{"formula": "wurtzite ZnO", "sg": "P63mc", "case": "interstitial N, net spin 2 μB at charge +1 and 1 μB at charge 0", "xc": "DD-r2SCAN + one-dimensional multiphonon theory with HSE06 coupling", "remark": "such values missed their lab check badly, and real capture can be far faster", "hole-capture cross section of the 0 charge state at 300 K, direct multiphonon process [cm²]": 2.1e-20}